Calculated properties

crystal  symmetry  theory  remark  result
Ge<sub>3</sub>Li<sub>7</sub>Zn<sub>5</sub>  No. 42  DFT-r2SCAN  -  width of the spectral range with hyperbolic behavior 0.00 eV; CIE 1976 a,b chroma 18; L* 60; a* 10; b* color value (+ yellow, − blue) -15; smallest principal plasma frequency ħω_p 4.51 eV
BeLi<sub>6</sub>O<sub>4</sub>  No. 186  DFT-HSE06  -  computed direct band gap 6.79 eV
FSn<sub>2</sub>  No. 164  r2SCAN+rVV10  -  density ρ 5.70 g/cc; formation energy with respect to competing phases 140 meV/atom; atomisation energy per atom 3.69 eV atom⁻¹; DOS(E<sub>F</sub>) 0.03 per eV per atom
SrBr2  Pnma  r2SCAN+rVV10  -  magnetic moment 0.0 μ_B/atom
Al<sub>5</sub>N<sub>24</sub>Zr<sub>19</sub>  No. 156  DFT-r2SCAN  -  energy width ΔE of the transparent range above the lowest plasmon resonance 0.02 eV; width of the spectral range with hyperbolic behavior 0.00 eV; CIE 1976 a,b chroma 23; L* 95; a* -6; b* color value (+ yellow, − blue) 22
BiCsP<sub>2</sub>Se<sub>6</sub>  No. 4  r2SCAN+rVV10  -  magnetic moment 0.0 μ_B/atom
PbBi2Ta2O9  I4/mmm  DFT-r2SCAN  -  splitting between the top two valence bands at the VBM 0.59 eV; minimum interband spacing to the next-higher band over near-edge electron states 0.08 eV; minimum splitting between the top two valence bands near the VBM 0.51 eV
MgCu4Sn-type LaMgNi<sub>4</sub>  -  DFT-r2SCAN  the magnetic order is undecided  site magnetic moment (max.) 0.24 μ_B; saturation magnetisation μ_0M_s 0.09 T; absolute DOS spin polarization at E<sub>F</sub> 59 %; E(lowest non-FM order) − E(FM) 4 meV per magnetic atom